Relaxed structures from a DFT study of Ni at the Σ3 (111)[1-10] symmetric tilt grain boundary in fcc Al

They can include metastable forms and reference structures, such as a clean host or a free molecule. Learned potentials proposed many of the starting structures, and made any amorphous part.

A periodic cell (144 Al and 1 Ni atoms), relaxed in r2SCAN with the first 12 atoms held:
145
Lattice="8.4739 4.8924 0 -8.4739 4.8924 0 0 0 27.7267" pbc="T T T"
Al -2.119 1.224 0
Al 0.706 1.223 0
Al -6.356 3.67 0
Al -3.531 3.669 0
Al -0.706 3.669 0
Al 2.118 3.669 0
Al 4.943 3.669 0
Al -4.943 6.116 0
Al -2.118 6.116 0
Al 0.706 6.116 0
Al 3.531 6.116 0
Al -0.706 8.562 0
Al -0.696 0.405 2.316
Al 0.715 2.849 2.317
Al -4.936 2.854 2.317
Al -2.11 2.852 2.315
Al 3.538 2.85 2.317
Al -6.346 5.298 2.316
Al -3.525 5.299 2.316
Al -0.699 5.298 2.313
Al 2.126 5.299 2.314
Al 4.95 5.298 2.313
Al -2.112 7.743 2.316
Al 0.714 7.746 2.318
Al -3.516 2.041 4.606
Al -0.685 2.036 4.614
Al 2.136 2.036 4.614
Al -7.75 4.486 4.613
Al -4.926 4.485 4.614
Al -2.105 4.486 4.606
Al 0.723 4.481 4.601
Al 3.548 4.486 4.605
Al 6.374 4.487 4.602
Al -3.519 6.928 4.616
Al -0.69 6.929 4.605
Al 2.135 6.938 4.614
Al -2.099 1.229 6.901
Al 0.745 1.209 6.936
Al -6.33 3.686 6.934
Al -3.505 3.665 6.922
Al -0.692 3.665 6.9
Al 2.141 3.673 6.902
Al 4.975 3.672 6.889
Al -4.937 6.098 6.934
Al -2.102 6.114 6.906
Al 0.728 6.101 6.889
Al 3.55 6.117 6.907
Al -0.689 8.556 6.901
Al -4.917 2.843 9.214
Al -2.085 2.845 9.24
Al 0.705 2.88 9.184
Al 3.604 2.875 9.152
Al -3.5 5.299 9.212
Al -0.696 5.29 9.211
Al 2.146 5.29 9.224
Al 4.967 5.309 9.211
Al 7.753 5.303 9.18
Al -2.086 7.743 9.221
Al 0.729 7.686 9.15
Al -6.362 5.314 9.457
Al 2.237 2.483 11.372
Al 0.394 9.073 11.367
Al -4.681 4.348 11.495
Al -3.512 6.927 11.521
Al 2.146 6.942 11.523
Al -0.502 1.935 11.575
Al -3.408 2.022 11.555
Al -2.03 4.411 11.554
Al 6.299 4.466 11.558
Al 0.707 4.569 11.559
Al 3.605 4.631 11.564
Al -0.783 6.817 11.563
Ni -6.506 5.401 12.309
Al -2.098 1.223 13.899
Al -3.468 3.653 13.935
Al -0.678 3.686 13.9
Al 2.128 3.747 13.917
Al 4.925 3.676 13.898
Al -4.918 6.149 13.905
Al -2.14 6.112 13.897
Al 0.709 6.161 13.896
Al 3.544 6.167 13.896
Al -0.75 8.547 13.916
Al 2.12 8.556 13.909
Al 0.656 1.276 14.05
Al -3.527 2.052 16.236
Al 2.127 2.078 16.239
Al -4.94 4.504 16.21
Al -2.111 4.507 16.236
Al 0.703 4.52 16.229
Al 3.533 4.517 16.229
Al 6.341 4.499 16.229
Al -0.717 6.945 16.229
Al -3.531 6.952 16.233
Al 2.115 6.952 16.235
Al 0.692 9.382 16.24
Al -0.727 2.069 16.268
Al -0.711 0.422 18.526
Al -4.949 2.876 18.522
Al -2.129 2.877 18.537
Al 0.706 2.873 18.526
Al 3.531 2.873 18.526
Al -6.357 5.318 18.515
Al -3.538 5.319 18.521
Al -0.709 5.319 18.531
Al 2.118 5.318 18.526
Al 4.941 5.316 18.531
Al -2.122 7.761 18.526
Al 0.701 7.762 18.527
Al -2.121 1.237 20.827
Al 0.704 1.236 20.82
Al -6.358 3.684 20.822
Al -3.536 3.686 20.829
Al -0.707 3.683 20.827
Al 2.118 3.681 20.828
Al 4.942 3.683 20.826
Al -4.945 6.13 20.823
Al -2.122 6.129 20.826
Al 0.705 6.128 20.826
Al 3.529 6.13 20.824
Al -0.708 8.575 20.828
Al -3.532 2.048 23.124
Al -0.706 2.047 23.124
Al 2.116 2.046 23.125
Al -7.767 4.495 23.124
Al -4.946 4.494 23.125
Al -2.121 4.493 23.124
Al 0.706 4.493 23.125
Al 3.529 4.493 23.124
Al 6.354 4.493 23.125
Al -3.533 6.939 23.124
Al -0.708 6.94 23.123
Al 2.118 6.94 23.123
Al -0.707 0.412 25.415
Al -4.945 2.858 25.415
Al -2.121 2.858 25.415
Al 0.704 2.858 25.415
Al 3.529 2.857 25.415
Al -6.357 5.305 25.417
Al -3.534 5.306 25.416
Al -0.709 5.305 25.416
Al 2.116 5.305 25.415
Al 4.942 5.304 25.416
Al -2.121 7.751 25.415
Al 0.705 7.752 25.414

A periodic cell (144 Al and 1 Ni atoms), relaxed in r2SCAN with the first 12 atoms held:
145
Lattice="8.4739 4.8924 0 -8.4739 4.8924 0 0 0 27.7267" pbc="T T T"
Al -2.119 1.224 0
Al 0.706 1.223 0
Al -6.356 3.67 0
Al -3.531 3.669 0
Al -0.706 3.669 0
Al 2.118 3.669 0
Al 4.943 3.669 0
Al -4.943 6.116 0
Al -2.118 6.116 0
Al 0.706 6.116 0
Al 3.531 6.116 0
Al -0.706 8.562 0
Al -0.702 0.405 2.308
Al 0.707 2.849 2.309
Al 3.538 2.845 2.314
Al -2.118 2.851 2.312
Al -6.351 5.293 2.313
Al -3.521 5.295 2.314
Al -0.705 5.293 2.317
Al 2.122 5.283 2.305
Al 4.947 5.292 2.313
Al -2.111 7.741 2.312
Al 0.709 7.737 2.307
Al 3.536 7.736 2.306
Al -0.71 2.045 4.593
Al 2.125 2.036 4.59
Al -4.921 4.469 4.586
Al -2.105 4.476 4.628
Al 0.708 4.471 4.611
Al 3.542 4.469 4.608
Al 6.375 4.484 4.597
Al -3.508 6.922 4.599
Al -0.695 6.92 4.611
Al 2.129 6.888 4.57
Al 4.952 6.921 4.611
Al 0.713 9.367 4.591
Al 0.672 1.246 6.849
Al -4.934 6.113 6.849
Al 2.141 8.46 6.794
Al -2.112 1.225 6.925
Al -3.528 3.662 6.934
Al 2.113 3.665 6.921
Al 4.988 3.669 6.88
Al -2.117 6.11 6.932
Al 0.706 6.09 6.926
Al 3.55 6.085 6.922
Al -0.687 8.551 6.914
Al -0.693 3.662 6.965
Al -6.521 5.061 8.886
Al 3.647 3.028 9.121
Al -3.521 5.293 9.236
Al 7.747 5.308 9.235
Al 3.55 7.693 9.236
Al -2.057 7.759 9.231
Al -2.085 2.881 9.261
Al -0.705 5.27 9.257
Al 2.119 5.295 9.252
Al 4.986 5.338 9.263
Al 0.687 7.674 9.252
Al 0.879 2.733 9.366
Ni -5.391 6.154 10.455
Al -7.568 4.674 11.469
Al -3.483 2.033 11.564
Al -0.738 2.081 11.585
Al -2.052 4.519 11.596
Al 6.401 4.509 11.569
Al 0.678 4.632 11.568
Al 3.548 4.58 11.596
Al -3.499 6.995 11.617
Al -0.695 7.022 11.57
Al 2.124 6.988 11.572
Al -4.812 4.341 11.712
Al 1.909 2.359 11.98
Al -2.108 1.257 13.921
Al -6.355 3.719 13.931
Al -0.677 3.725 13.93
Al 4.954 3.719 13.924
Al -2.113 6.168 13.921
Al 0.71 6.194 13.92
Al 3.559 6.192 13.924
Al -0.69 8.611 13.886
Al 0.67 1.23 14.009
Al -3.481 3.712 13.967
Al -4.94 6.162 13.989
Al 2.152 3.831 14.068
Al 6.379 4.526 16.241
Al -3.51 6.978 16.25
Al -0.694 6.98 16.24
Al 2.135 6.968 16.25
Al -3.511 2.079 16.26
Al -0.703 2.09 16.263
Al 2.127 2.085 16.282
Al -7.756 4.51 16.262
Al -4.929 4.518 16.26
Al -2.098 4.536 16.254
Al 0.704 4.541 16.282
Al 3.573 4.543 16.283
Al -0.692 0.443 18.546
Al -4.931 2.888 18.546
Al 3.547 2.89 18.545
Al -6.343 5.334 18.545
Al -3.519 5.338 18.539
Al -2.103 7.786 18.542
Al 0.719 7.78 18.547
Al -2.107 2.895 18.551
Al 0.715 2.892 18.551
Al -0.697 5.345 18.553
Al 2.133 5.339 18.553
Al 4.966 5.34 18.553
Al -2.106 1.253 20.843
Al 0.718 1.252 20.842
Al -6.344 3.699 20.842
Al -3.523 3.701 20.841
Al -0.697 3.699 20.843
Al 2.13 3.695 20.84
Al 4.954 3.696 20.842
Al -4.933 6.144 20.84
Al -2.112 6.147 20.843
Al 0.716 6.145 20.843
Al 3.541 6.145 20.842
Al -0.696 8.591 20.84
Al -3.525 2.059 23.134
Al -0.7 2.058 23.135
Al 2.124 2.059 23.135
Al -7.763 4.504 23.134
Al -4.938 4.505 23.135
Al -2.113 4.505 23.134
Al 0.711 4.505 23.134
Al 3.536 4.505 23.134
Al 6.361 4.505 23.134
Al -3.526 6.951 23.136
Al -0.702 6.951 23.134
Al 2.124 6.952 23.134
Al -0.705 0.419 25.419
Al -4.942 2.864 25.421
Al -2.118 2.865 25.42
Al 0.706 2.866 25.421
Al 3.531 2.865 25.42
Al -6.354 5.311 25.419
Al -3.53 5.311 25.42
Al -0.705 5.311 25.419
Al 2.119 5.311 25.42
Al 4.945 5.311 25.42
Al -2.117 7.758 25.42
Al 0.707 7.757 25.419

A slab (143 Al and 1 Ni atoms), relaxed in r2SCAN with the first 12 atoms held:
144
Lattice="8.4739 4.8924 0 -8.4739 4.8924 0 0 0 38.86" pbc="T T F"
Al -2.118 1.223 20.611
Al 0.707 1.223 20.611
Al -6.355 3.669 20.611
Al -3.53 3.669 20.611
Al -0.706 3.669 20.611
Al 2.119 3.669 20.611
Al 4.944 3.669 20.611
Al -4.943 6.115 20.611
Al -2.118 6.115 20.611
Al 0.707 6.115 20.611
Al 3.531 6.115 20.611
Al -0.706 8.561 20.611
Al -2.115 1.224 6.686
Al 0.71 1.225 6.686
Al -6.352 3.671 6.687
Al -3.527 3.67 6.691
Al -0.702 3.67 6.688
Al 2.122 3.671 6.686
Al 4.947 3.672 6.688
Al -4.94 6.118 6.691
Al -2.114 6.118 6.692
Al 0.71 6.117 6.686
Al 3.534 6.117 6.686
Al -0.702 8.563 6.686
Al -3.527 2.039 9.025
Al -0.702 2.039 9.024
Al 2.121 2.041 9.025
Al -7.765 4.486 9.024
Al -4.94 4.486 9.026
Al -2.113 4.486 9.027
Al 0.711 4.487 9.024
Al 3.534 4.487 9.024
Al 6.36 4.487 9.024
Al -3.527 6.934 9.027
Al -0.701 6.934 9.025
Al 2.122 6.932 9.024
Al -0.706 0.407 11.338
Al -2.118 2.853 11.338
Al 0.706 2.853 11.338
Al 3.53 2.854 11.338
Al -6.356 5.299 11.337
Al -3.531 5.3 11.337
Al -0.705 5.3 11.338
Al 2.118 5.3 11.338
Al 4.943 5.299 11.338
Al -2.118 7.746 11.338
Al 0.707 7.746 11.338
Al 3.53 7.745 11.337
Al -2.116 1.224 13.662
Al 0.708 1.224 13.662
Al -6.354 3.67 13.662
Al -3.529 3.67 13.662
Al -0.704 3.67 13.662
Al 2.121 3.67 13.662
Al 4.945 3.67 13.662
Al -4.941 6.116 13.662
Al -2.116 6.116 13.662
Al 0.709 6.116 13.663
Al 3.533 6.116 13.662
Al -0.704 8.563 13.663
Al -3.525 2.041 15.981
Al -0.7 2.041 15.981
Al 2.124 2.041 15.981
Al -7.762 4.487 15.981
Al -4.938 4.487 15.983
Al -2.112 4.488 15.983
Al 0.712 4.488 15.98
Al 3.537 4.488 15.981
Al 6.362 4.488 15.98
Al -3.525 6.934 15.983
Al -0.7 6.934 15.981
Al 2.124 6.934 15.981
Al -2.119 2.851 18.287
Al 0.706 2.853 18.287
Al 3.529 2.854 18.287
Al -6.358 5.298 18.287
Al -3.532 5.299 18.287
Al -0.706 5.299 18.287
Al 2.118 5.3 18.285
Al 4.942 5.299 18.287
Al 7.768 5.299 18.286
Al -2.118 7.746 18.287
Al 0.705 7.745 18.286
Al 3.528 7.744 18.287
Al -0.705 0.407 22.934
Al -4.941 2.856 22.941
Al -2.117 2.856 22.941
Al 0.71 2.853 22.939
Al 3.534 2.852 22.941
Al -6.352 5.299 22.941
Al -0.706 5.3 22.941
Al 2.12 5.3 22.934
Al 4.945 5.302 22.939
Al -2.118 7.745 22.941
Al 0.706 7.745 22.938
Al -3.529 5.3 22.953
Al -3.532 2.043 25.248
Al -0.704 2.033 25.242
Al 2.123 2.033 25.248
Al 0.709 4.482 25.243
Al 3.528 4.488 25.242
Al 6.355 4.487 25.243
Al 2.116 6.926 25.242
Al 0.701 9.375 25.242
Al -4.943 4.484 25.266
Al -2.121 4.484 25.266
Al -3.532 6.928 25.266
Al -0.712 6.926 25.25
Al -2.119 1.247 27.566
Al 0.728 1.207 27.566
Al -3.532 3.709 27.6
Al -0.682 3.651 27.55
Al 2.14 3.655 27.566
Al 4.941 3.697 27.55
Al -4.908 6.092 27.6
Al -2.153 6.094 27.597
Al 0.682 6.098 27.567
Al 3.529 6.141 27.566
Al -0.732 8.547 27.567
Al 2.089 8.544 27.551
Ni -3.528 5.3 29.706
Al 3.566 2.786 29.844
Al -4.912 2.917 29.843
Al -2.158 2.916 29.844
Al -6.284 5.293 29.843
Al -0.788 5.294 29.844
Al -2.163 7.677 29.844
Al 0.703 2.849 29.852
Al 2.113 5.297 29.857
Al 4.938 5.298 29.852
Al 7.764 5.294 29.857
Al 0.696 7.739 29.854
Al -4.906 4.505 32.11
Al -2.178 4.505 32.107
Al -3.541 6.866 32.107
Al -0.73 2.044 32.16
Al 2.096 2.042 32.172
Al -7.757 4.484 32.163
Al 0.68 4.487 32.164
Al 3.525 4.458 32.16
Al 6.345 4.459 32.164
Al -0.7 6.933 32.177
Al 2.124 6.938 32.163
Al 4.936 6.908 32.172

A slab (143 Al and 1 Ni atoms), relaxed in r2SCAN with the first 12 atoms held:
144
Lattice="8.4739 4.8924 0 -8.4739 4.8924 0 0 0 38.86" pbc="T T F"
Al -2.118 1.223 20.611
Al 0.707 1.223 20.611
Al -6.355 3.669 20.611
Al -3.53 3.669 20.611
Al -0.706 3.669 20.611
Al 2.119 3.669 20.611
Al 4.944 3.669 20.611
Al -4.943 6.115 20.611
Al -2.118 6.115 20.611
Al 0.707 6.115 20.611
Al 3.531 6.115 20.611
Al -0.706 8.561 20.611
Al -2.117 1.223 6.686
Al 0.707 1.222 6.686
Al -6.355 3.669 6.686
Al -3.529 3.668 6.688
Al -0.705 3.668 6.686
Al 2.12 3.669 6.688
Al 4.944 3.669 6.691
Al -4.943 6.114 6.691
Al -2.117 6.114 6.691
Al 0.708 6.115 6.686
Al 3.532 6.115 6.686
Al -0.704 8.562 6.688
Al -3.53 2.037 9.024
Al -0.705 2.037 9.023
Al 2.119 2.037 9.025
Al -7.766 4.484 9.024
Al -4.943 4.483 9.025
Al -2.117 4.483 9.025
Al 0.707 4.484 9.024
Al 3.531 4.485 9.025
Al 6.357 4.485 9.025
Al -3.529 6.93 9.027
Al -0.704 6.931 9.025
Al 2.119 6.931 9.023
Al -2.122 2.85 11.337
Al 0.702 2.85 11.338
Al 3.527 2.851 11.337
Al -6.36 5.297 11.338
Al -3.534 5.296 11.337
Al -0.709 5.297 11.337
Al 2.115 5.297 11.337
Al 4.94 5.297 11.337
Al 7.765 5.297 11.338
Al -2.121 7.743 11.338
Al 0.703 7.744 11.338
Al 3.527 7.743 11.338
Al 0.705 1.221 13.662
Al -3.532 3.667 13.661
Al -0.708 3.667 13.662
Al 2.117 3.667 13.661
Al 4.941 3.668 13.662
Al -4.945 6.113 13.662
Al -2.12 6.113 13.662
Al 0.704 6.114 13.662
Al 3.529 6.113 13.662
Al 6.354 6.113 13.662
Al -0.707 8.56 13.662
Al 2.117 8.56 13.662
Al -3.527 2.039 15.98
Al -0.703 2.039 15.979
Al 2.121 2.039 15.982
Al -7.764 4.486 15.98
Al -4.94 4.485 15.982
Al -2.115 4.485 15.982
Al 0.709 4.486 15.98
Al 3.534 4.486 15.982
Al 6.359 4.486 15.981
Al -3.528 6.931 15.982
Al -0.703 6.932 15.981
Al 2.121 6.932 15.979
Al -2.121 2.851 18.286
Al 0.703 2.851 18.285
Al 3.526 2.851 18.287
Al -6.36 5.297 18.285
Al -3.535 5.296 18.287
Al -0.709 5.298 18.286
Al 2.116 5.298 18.286
Al 4.941 5.298 18.286
Al 7.765 5.297 18.285
Al -2.121 7.744 18.286
Al 0.703 7.744 18.285
Al 3.528 7.744 18.285
Al -0.701 0.41 22.939
Al -4.94 2.855 22.939
Al -2.115 2.855 22.939
Al 0.71 2.855 22.939
Al 3.535 2.855 22.942
Al -6.35 5.302 22.939
Al -3.527 5.302 22.942
Al -0.703 5.303 22.939
Al 2.121 5.301 22.939
Al 4.948 5.301 22.939
Al -2.113 7.749 22.941
Al 0.711 7.749 22.939
Al -3.527 2.042 25.249
Al -0.702 2.039 25.244
Al -7.767 4.484 25.245
Al -2.113 4.485 25.249
Al 0.712 4.485 25.249
Al 3.535 4.487 25.249
Al 2.122 6.933 25.244
Al 2.121 2.039 25.251
Al -4.941 4.486 25.251
Al 6.358 4.486 25.25
Al -3.529 6.931 25.257
Al -0.703 6.931 25.25
Al -2.112 1.233 27.57
Al 0.701 1.221 27.571
Al -3.528 3.678 27.57
Al -0.695 3.664 27.574
Al 2.128 3.666 27.57
Al 4.948 3.675 27.573
Al -4.946 6.113 27.571
Al -2.11 6.116 27.573
Al 0.719 6.115 27.57
Al 3.533 6.127 27.574
Al -0.705 8.561 27.567
Al 2.115 8.557 27.571
Al 0.731 2.832 29.895
Al 3.554 2.839 29.87
Al -4.949 2.885 29.895
Al -2.112 2.885 29.896
Al -6.394 5.277 29.86
Al -3.531 5.326 29.87
Al -0.666 5.278 29.86
Al 2.15 5.289 29.896
Al 4.945 5.345 29.86
Al 7.738 5.287 29.894
Al -2.14 7.733 29.87
Al 0.681 7.726 29.894
Ni -3.529 6.933 31.77
Al -0.707 2.038 32.228
Al 2.214 2.031 32.179
Al 3.585 4.401 32.181
Al 6.302 4.402 32.179
Al 0.706 4.483 32.213
Al -4.901 4.569 32.18
Al -2.163 4.572 32.181
Al -0.803 6.925 32.179
Al 2.118 6.928 32.228
Al 4.943 6.93 32.213
Al 0.705 9.375 32.213

A slab (143 Al and 1 Ni atoms), relaxed in r2SCAN with the first 12 atoms held:
144
Lattice="8.4739 4.8924 0 -8.4739 4.8924 0 0 0 38.86" pbc="T T F"
Al -2.118 1.223 20.611
Al 0.707 1.223 20.611
Al -6.355 3.669 20.611
Al -3.53 3.669 20.611
Al -0.706 3.669 20.611
Al 2.119 3.669 20.611
Al 4.944 3.669 20.611
Al -4.943 6.115 20.611
Al -2.118 6.115 20.611
Al 0.707 6.115 20.611
Al 3.531 6.115 20.611
Al -0.706 8.561 20.611
Al -2.118 1.223 6.678
Al 0.806 1.217 6.725
Al 2.175 3.586 6.723
Al 4.891 3.587 6.725
Al -0.706 3.67 6.691
Al -6.312 3.752 6.722
Al -3.572 3.754 6.721
Al -2.216 6.11 6.725
Al 0.706 6.114 6.678
Al 3.532 6.111 6.69
Al -0.705 8.562 6.69
Ni -4.939 6.129 7.132
Al -0.678 2.019 9.01
Al 2.144 2.027 9.036
Al -3.523 2.074 9.01
Al -4.941 4.516 9.03
Al -2.076 4.465 9.044
Al 0.74 4.475 9.01
Al 3.535 4.534 9.045
Al 6.328 4.474 9.012
Al -3.55 6.921 9.034
Al -0.73 6.913 9.012
Al 2.116 6.966 9.01
Al 0.67 9.356 9.044
Al -4.941 2.865 11.336
Al -2.108 2.851 11.333
Al 0.715 2.853 11.337
Al 3.535 2.863 11.333
Al -6.359 5.299 11.334
Al -3.523 5.301 11.332
Al -0.695 5.301 11.336
Al 2.12 5.313 11.333
Al 4.949 5.312 11.337
Al 7.762 5.298 11.335
Al -2.12 7.747 11.341
Al 0.701 7.744 11.335
Al -4.94 6.118 13.649
Al -2.114 1.227 13.664
Al 0.71 1.225 13.656
Al -6.353 3.674 13.655
Al -3.525 3.674 13.659
Al -0.699 3.672 13.659
Al 2.124 3.674 13.659
Al 4.946 3.673 13.658
Al -2.115 6.118 13.658
Al 0.71 6.119 13.664
Al 3.535 6.122 13.658
Al -0.705 8.564 13.663
Al -3.525 2.042 15.979
Al -0.7 2.042 15.979
Al 2.125 2.042 15.976
Al -7.761 4.489 15.979
Al -4.938 4.49 15.976
Al -2.113 4.49 15.981
Al 0.712 4.489 15.979
Al 3.538 4.488 15.981
Al 6.362 4.489 15.979
Al -3.524 6.936 15.978
Al -0.699 6.936 15.979
Al 2.124 6.935 15.979
Al -4.944 2.854 18.285
Al -2.119 2.853 18.285
Al 0.705 2.853 18.285
Al 3.53 2.853 18.286
Al -6.357 5.299 18.285
Al -3.532 5.3 18.286
Al -0.707 5.3 18.285
Al 2.117 5.3 18.285
Al 4.942 5.299 18.285
Al 7.767 5.299 18.284
Al -2.119 7.746 18.285
Al 0.704 7.746 18.284
Al -0.702 0.409 22.938
Al -4.94 2.855 22.94
Al -2.114 2.855 22.939
Al 0.71 2.854 22.94
Al 3.536 2.855 22.939
Al -6.352 5.301 22.938
Al -3.526 5.302 22.939
Al -0.702 5.301 22.939
Al 2.122 5.301 22.939
Al 4.947 5.302 22.939
Al -2.114 7.748 22.939
Al 0.71 7.747 22.939
Al -3.53 2.038 25.247
Al -0.705 2.037 25.247
Al 2.12 2.038 25.248
Al -7.767 4.484 25.247
Al -4.942 4.484 25.248
Al -2.118 4.484 25.248
Al 0.707 4.484 25.248
Al 3.532 4.484 25.248
Al 6.357 4.484 25.247
Al -3.529 6.931 25.247
Al -0.705 6.931 25.247
Al 2.119 6.93 25.247
Al -2.116 1.222 27.571
Al 0.708 1.222 27.571
Al -6.354 3.668 27.571
Al -3.529 3.668 27.572
Al -0.704 3.669 27.572
Al 2.12 3.669 27.572
Al 4.946 3.669 27.572
Al -4.941 6.115 27.571
Al -2.116 6.115 27.572
Al 0.708 6.115 27.571
Al 3.533 6.115 27.572
Al -0.704 8.561 27.571
Al -0.702 0.408 29.883
Al -4.939 2.854 29.883
Al -2.114 2.854 29.884
Al 0.71 2.855 29.883
Al 3.535 2.856 29.882
Al -6.352 5.3 29.882
Al -3.525 5.301 29.881
Al -0.701 5.301 29.884
Al 2.123 5.301 29.884
Al 4.948 5.301 29.884
Al -2.113 7.748 29.883
Al 0.71 7.747 29.884
Al -3.524 2.04 32.221
Al -0.7 2.04 32.221
Al 2.124 2.041 32.217
Al -7.762 4.486 32.22
Al -4.937 4.486 32.217
Al -2.112 4.486 32.219
Al 0.712 4.487 32.221
Al 3.537 4.487 32.219
Al 6.362 4.486 32.221
Al -3.524 6.933 32.216
Al -0.7 6.933 32.221
Al 2.124 6.933 32.221
